(100)-oriented BaBiO₂Br surface (I4mm, no. 107), 4.1 Å film / SCAN / EA 2.8 eV